| crystal | space group | case | functional | remark | result |
|---|---|---|---|---|---|
| SrPd2SiAs | I4mm, no. 107 | - | HSE06 hybrid DFT | - | B0 100 GPa |
| CaMgSn | P4/nmm, no. 129 | - | DFT-LDA | - | average DOS within approximately ±0.4 eV of the Fermi level 0.233 states/eV per atom |
| Ca2Si3 | C2/m, no. 12 | - | r2SCAN+rVV10 | doubtful | average DOS within approximately ±0.2 eV of the Fermi level 0.355 states/eV per atom |
| LaSc2Ga2 | I4/mmm, no. 139 | - | DFT (PBEsol) | - | basal-plane ρλ 23.21 10⁻¹⁶ Ω m²; ρ0λ along c 16.40 10⁻¹⁶ Ω m²; Voigt-Reuss-Hill Poisson ratio ν_VRH 0.269; longitudinal sound velocity vl (polycrystalline) 4.736 km/s; transverse elastic wave velocity in the polycrystal 2.662 km/s; Debye temperature (elastic) 308.5 K |
| RbK3Zn2Se4 | Cm, no. 8 | - | HSE06 hybrid DFT | - | volume per atom 31 Å3/atom |
| Ti4WIr3 | I4/mmm, no. 139 | - | HSE06 hybrid DFT | - | computed band gap 0.0 eV |
| Sc2TiSnN | P4/mmm, no. 123 | - | PET-OMat-S (machine-learned potential) | - | B0 111 GPa |
| CdHgZn2S4 | P-42m | +5.4% shear strain between [110] and [001] | Hartree-Fock+SOC | - | strain energy per atom 8.270 meV/atom; shear component of the stress tensor 1.998 GPa |